1. BeSiAsP [I212121], P vacancy: HSE transition level above valence band (+1/0) 0.88 eV, transition level below conduction band (+1/0) 0.65 eV, transition level above valence band (0/-1) 1.37 eV, transition level below conduction band (0/-1) 0.15 eV
2. rutile SnO2 [P42/mnm], Ba on Sn's site: HSE emission width at 300 K (hole capture at charge -2) 0.49 eV
3. monoclinic Pr2(HPO3)3·H2O [P2_1/c, No. 14], praseodymium-site magnesium, 4e Wyckoff site, (x, y, z) = (0.32, 0.08, 0.27): r²SCAN with HSE06 band edges (remark: further charges may be stable) unpaired electrons outside 4f shells (charge 0) 1, unpaired electrons outside 4f shells (charge -1) 0.00
4. tetragonal Ag2AlBS4 [I-4, No. 82], silver-site strontium, 2c position, (x, y, z) = (0, 0.5, 0.25): r²SCAN with HSE06 band edges zero phonon line (hole capture at charge -1) 2.82 eV, relaxation energy (hole capture at charge -1) 0.62 eV, mean phonon energy (hole capture at charge -1) 26 meV, classical barrier to nonradiative capture (hole capture at charge -1) 1.94 eV, emission peak if radiative (hole capture at charge -1) 2.20 eV, emission width at 300 K (hole capture at charge -1) 0.44 eV
5. monoclinic RhSeI [P2_1/m, No. 11]: r²SCAN+rVV10 energy above hull 27 meV/atom, cohesive energy 3.75 eV/atom, density 6.66 g/cm³, formation energy with spin-orbit coupling -0.410 eV/atom
6. SrZr0.25Ru0.75O3 [Pnma, No. 62], disordered solid solution: r²SCAN formation energy -2.4 eV/atom
7. monoclinic Al2Si2O7 [C2/c, No. 15], aluminum-site titanium: HSE transition level above valence band (+1/0) 3.24 eV, transition level below conduction band (+1/0) 3.95 eV, transition level above valence band (0/-2) 6.28 eV, transition level below conduction band (0/-2) 0.90 eV
8. wurtzite GaN [P63mc], C on N's site next to Si on Ga's site: HSE binding energy (positive if they attract) (Fermi level at mid-gap) 0.76 eV, binding energy (positive if they attract) (Fermi level at the conduction band's bottom) 0.76 eV, binding energy (positive if they attract) (between neutral defects) 3.17 eV
9. monoclinic AsTeS3 [P2_1/c, No. 14], (0 2 1)-oriented surface, terminated by S over S and As2S: r²SCAN+rVV10 work function 5.4 eV
10. Ca2Ge0.875Si0.125O4 [Pnma, No. 62], disordered solid solution: r²SCAN volume 14 Å³/atom
11. hexagonal Mg3ReH7 [P6_3/mmc, No. 194], (10-10)-oriented surface, terminated by Mg2H3 over 4 H: r²SCAN calculated gap at face 2.79 eV
12. orthorhombic Ga2GeO5 [Pnnm, No. 58], (1 0 1)-oriented surface, terminated by O over O and GaGe: r²SCAN surface energy 1.0 J/m2
13. monoclinic HfO2 [P21/c], S on O's site next to interstitial O: PBE0 binding energy (positive if they attract) (S_O(0) + O_i(-2) → S_O–O_i(-2)) 0.57 eV
14. triclinic Ba3Al4O9 [P-1, No. 2], aluminum-site chromium, crystallographic site 2i, (x, y, z) = (0.26, 0.72, 0.43): r²SCAN with HSE06 band edges emission width at 300 K (hole capture at charge 0) 0.81 eV
15. hexagonal La2O3, diffusion of the Sn(La)-V(La) complex, q = -2: r²SCAN migration barrier (within the (0 0 1) plane) 1.52 eV, top of the highest hop in which the guest moves 1.46 eV, upper bound on the migration barrier (in all three dimensions) 2.02 eV
16. Sr2LaPt [P4/nmm], (100) surface, ending in Sr2LaPt over Sr2LaPt: r²SCAN work function 2.7 eV
17. D019 MoRh3, (10-11)-oriented surface, terminated by MoRh over 2 Rh: r²SCAN tensile surface stress averaged over directions 2.8 N/m
18. monoclinic Ti2V2C3 [C2/m, No. 12], (0 0 1)-oriented surface, terminated by V over C: r²SCAN tensile surface stress averaged over directions 1.6 N/m
19. 4H-SiC, silicon-site boron paired with an interstitial oxygen atom: r²SCAN (remark: B_Si–O_i(+1) can rearrange into a lower defect; B_Si–O_i can rearrange into a lower defect) transition level above valence band (+1/0) 0.28 eV
20. Ba10Cu5O17 [P-1], (011) surface, ending in Ba5O5 over Cu5O7: r²SCAN work function 2.3 eV
21. monoclinic AgPtO2 [P2/m, No. 10], self-trapped hole (STH): r²SCAN (remark: no self-trapped carrier was found) trapping energy 0.00 eV
22. cubic ordered In0.125Ga0.875As [F-43m, No. 216], arsenic on the gallium site, Wyckoff site 24g, x = 0.0, y = 0.25, z = 0.25: r²SCAN with HSE06 band edges (remark: further charges may be stable) emission width at 300 K (hole capture at charge 0) 0.20 eV
23. tetragonal LaFe2Ge2 [I4/mmm, No. 139], (0 0 1)-oriented surface, terminated by half a layer of La over Ge: r²SCAN work function 2.1 eV
24. monoclinic Sr3B2S6 [C2/c, No. 15], strontium-site lithium, 4e Wyckoff site, (x, y, z) = (0, 0.02, 0.25): r²SCAN with HSE06 band edges transition level above valence band (0/-1) 0.83 eV, transition level below conduction band (0/-1) 2.47 eV
25. monoclinic LuCu2O4 [C2/c, No. 15], (1 1 1)-oriented surface, terminated by Cu over O, from the bulk band edges: HSE electron affinity 4.3 eV
26. rhodochrosite (MnCO3), (10-14)-oriented surface, terminated by O over MnCO, from the bulk band edges: HSE electron affinity 1.7 eV
27. rhombohedral AgNO3 [R3c, No. 161], neutral oxygen vacancy, O-rich growth conditions: r²SCAN unrelaxed formation energy 1.46 eV, change of net moment 0.0 μB
28. cubic MnAuSn [F-43m, No. 216], (1 0 0)-oriented surface, terminated by half a layer of Au over MnSn: r²SCAN moment within spheres of topmost atoms (Mn) 4.25 μB
29. Mg5CdO6 [C2/m], (111) surface, ending in Mg2O over O, from the bulk band edges: r²SCAN electron affinity 1.3 eV
30. hexagonal YZn5 [P6/mmm, No. 191], (10-11)-oriented surface, terminated by YZn2 over Zn: r²SCAN work function 3.7 eV
31. trigonal BaGe4O9 [P321, No. 150], (10-10)-oriented surface, terminated by 2 O over BaGe2O, from the bulk band edges: HSE ionization energy 9.1 eV
32. tetragonal Pb9O4Br10 [P4/n, No. 85], (0 0 1)-oriented surface, terminated by Br (out of 5 Br) over half a layer of Br, 4 Br (out of 5 Br) and 4 Pb, from the bulk band edges: r²SCAN+rVV10 electron affinity 3.8 eV